hybrid DFT (HSE06) run on LiTlSe (space group Pnma) finished: magnetic moment = 0.00 μB/atom
DFT (r2SCAN) run on Pa2MoOs3Al8 (space group Cmcm) finished: magnetic moment = 0.00 μB/atom
DFT (r2SCAN) run on potassium hexafluorogermanate (space group P-3m1) finished: magnetic moment = 0.00 μB/atom
r2SCAN+rVV10 run on (NO2)AgF4 (space group P-1) finished: magnetic moment = 0.00 μB/atom
r2SCAN+rVV10 run on niobium dioxide chloride (space group Pnma) finished: magnetic moment = 0.00 μB/atom
DFT (r2SCAN) run on Ga3AsS2 (space group P3m1) finished: magnetic moment = 0.00 μB/atom
optB86b-vdW run on tin(II) iodide (space group Cmcm) finished: magnetic moment = 0.00 μB/atom
DFT-PBE run on Ca2Pd (space group Fm-3m) finished: magnetic moment = 0.00 μB/atom